At the HSE06@PBE level, ordered W₀.₅Mo₀.₅Te₂ (P3̄m1) (ε_[0001] = +1%, uniaxial) shows a calculated band gap of 1.13 eV.

According to MACE-MPA-0 (machine-learned potential), Au1 In1 O1 (Cmme) (at 12 gigapascals) (remark: doubtful: it relaxed to a cell whose proportions differ from the given one's by over 8%) has a volume of 17.1 Å³ per atom.

At the SevenNet-0 (machine-learned potential) level, O6 Se2 Ti1 (P2₁/c) (biaxial ε_∥ = -3%, (100) plane) shows a lowest optical phonon at the zone centre (negative if imaginary) of 38.21 cm⁻¹.

At the DFT (PBE) level, cubic SnO₂ (Pa3̄) (biaxial ε_∥ = -2%, (111) plane) shows a lattice constant a of 5.132 Å, a density of 7.410 g/cm³, a mean distance to the nearest neighbour of 2.082 Å, a shortest distance from O to its first shell of neighbours of 2.072 Å, a longest distance from O to its first shell of neighbours of 2.127 Å and a strain normal to the (111) plane of 1.496 %. Measurements on unstrained SnO2 (tetragonal, P42/mnm) find a density of 7 g/cm³.

At the MACE-MPA-0 (machine-learned potential) level, IrCuAl6 (P-6m2) shows a volume of 15.4 Å³ per atom.

At the DFT-LDA level, Pt2 Ru3 (I4/mmm) shows a density of states within about 0.2 eV of the Fermi level of 1.142 states/eV per atom.

At the r2SCAN meta-GGA level, Ge2C (I4/mmm) shows a mean Fermi velocity of 9.275 10⁵ m/s.

According to DFT (PBE), MgYAuPb (F-43m) (-1% biaxial strain in the (001) plane) (remark: doubtful) has an energy relative to the unstrained cell of 0.372 meV/atom.

At the DFT (PBE) level, Nd2 S2 Te1 (P3̄m1) shows an energy of formation of -1.89 eV per atom.

At the r2SCAN+D3(BJ) level, CdSnO2 (P4/nmm) (on the lattice of MgSnO2) shows a mean electron mass of 0.26 electron masses.

At the HSE06@PBE level, ordered MoS₁.₅Se₀.₅ (Pmm2) shows a calculated smallest direct gap of 1.711 eV.

According to DFT (PBEsol), Ba1 Cu1 Fe1 O5 Y1 (P4mm) (biaxial ε_∥ = -1.5%, (001) plane) (remark: doubtful) has a spin polarisation near the Fermi level of -24.07 %.

According to DFT (PBEsol), ordered GaP₀.₅As₀.₅ (R3̄m) has a density of 5.801 g/cm³, a mean distance to the nearest neighbour of 2.567 Å, a lattice constant a of 3.632 Å, a lattice constant c of 18.45 Å and a mean distance from the Ga site to its 6 nearest neighbours of 2.602 Å.

At the GW (G0W0@PBE) level, Hg1 Mg2 Se1 Te2 (P3m1) (+2.4% biaxial strain in (0001), no Poisson relaxation) shows a calculated smallest direct gap of 0.778 eV.

At the DFT-LDA level, CdCl2-type NiCl2 (R-3m) shows a lowest optical phonon at the zone centre (negative if imaginary) of 185.5 cm⁻¹.

At the r2SCAN meta-GGA level, Ga1 In2 Sb3 (I4̄m2) (remark: doubtful: the gap is so narrow that the bands may be crossed or inverted) shows a calculated smallest direct gap of 0.076 eV.